Computed values

Formula	Space group	Case	Method	Calculated band gap [eV]	observed
monoclinic S<sub>3</sub>Se<sub>2</sub>Zn<sub>5</sub>	C2	-	DD-r2SCANH	3.42	-
HfVGe	P4/nmm	-	HSE12	0.00	-
tetragonal intermetallic FeCu<sub>2</sub>Ga<sub>4</sub>	I4/mmm	-3% biaxial strain parallel to (100)	HSE06	0.00	-
3C-silver	-	-0.75% biaxial strain parallel to (110)	r2SCAN	0.00	unstrained Ag (Fm-3m): band gap = 0 eV (a metal, no gap)